- dipotassium dicarbonate (K2C2O5) (space group Pmc2_1): DFT (r2SCAN) computed Eg 5.5 eV